DFT results

ZrWC2 (space group R-3m), Nb-on-Zr substitution, substituted fraction x = 1/7
functional: LDA
remark: doubtful: it includes the strain energy of another functional's geometry
substitution energy: 1.12 eV

SnGeSc2In2Se8 (space group C222)
functional: PET-OMAD-S (machine-learned potential)
ΔEf: -0.78 eV atom⁻¹